Formula	Space group	Case	Method	Remark	Result
WSiC2	R3m	(11-20) surface, 4.7 Å film	DFT-r2SCAN	doubtful: it includes the strain energy of another functional's geometry	surface formation energy 2.04 J/m2
Zr4WC5	R-3m	neutral C vacancy (site 1 of 3), 30-atom cell	DFT-r2SCAN	-	density of electronic states g(E) within roughly 0.4 eV on either side of the Fermi level 0.242 states/eV per atom
anatase-type tin(IV) oxide	I4_1/amd, no. 141	(1 0 0) slab, 4.0 Å film	rigid-ion Morse (force field)	-	surface formation energy 1.70 J/m2
hexagonal SnNaP	P6_3mc, no. 186	(11-20) slab, 5.9 Å film	PET-OMat-S (machine-learned potential)	-	surface formation energy 0.51 J/m2
orthorhombic SrLiSb	Pnma, no. 62	Si dopant on a Sb site (SiSb), 1 in 8	PBE+D3	-	calculated largest spacing between adjacent energy levels near the Fermi level 0.498 eV; calculated energy gap between occupied and unoccupied states 0.000 eV
monoclinic Tl3AsSeS2	Cm, no. 8	-	DFT-PBEsol	-	ΔHf -0.28 eV/atom
Ga4TeSe2S	P2/m	sheet, 1 layer	PBE0@PBE	-	calculated smallest valence-to-conduction band gap at the same k-point 2.918 eV
orthorhombic zirconium diarsenide	Pnma, no. 62	(0 1 0) slab, 5.5 Å film	DFT-PBEsol	-	workfunction 4.34 eV